## LaYAsSb [R3m], neutral Sb interstitial, 28-atom cell, from the pure elements
hybrid DFT (HSE06) results
remark: doubtful: it includes the strain energy of another functional's geometry
E<sub>form</sub>: 2.66 eV

## Cu3Au-type PdCu<sub>3</sub>, Au dopant on a Cu site, 16.7% Au doping
DFT (LDA) results
density of states N(E) averaged over approximately E<sub>F</sub> ± 0.4 eV: 0.322 states/eV per atom

## RuCrP2 [Pmc21], (110) surface, 8.1 Å film
DFT (PBEsol) results
remark: doubtful
theoretical electronic band gap: 0.00 eV

## Rh2O3(II)-type Al<sub>2</sub>O<sub>3</sub>, Pd dopant on an Al site, 1-in-16 replacement
DFT (r2SCAN) results
net spin magnetization integrated over the cell: 1 μB
largest atomic spin magnetic moment: 0.582 μB

## Zr<sub>6</sub>MnS<sub>2</sub> [P31m], neutral Mn-on-S antisite, 27-atom supercell, elemental reference states
DFT (PBEsol) results
E<sub>form</sub>: 4.14 eV

## Ir<sub>3</sub>Si<sub>2</sub> [P-3m1], (11-20) face, slab thickness = 7.9 Å
r2SCAN+SOC results
WF: 5.11 eV

## Ca<sub>2</sub>Pd<sub>3</sub>Sb<sub>2</sub> [C2/m], (100) face, slab thickness = 5.0 Å
HISS results
theoretical electronic band gap: 0.00 eV

## Sm<sub>3</sub>AlC [Pm-3m], neutral Al monovacancy, 40-atom supercell, elemental reference states
MACE-MPA-0 (machine-learned potential) results
E<sub>form</sub>: 2.16 eV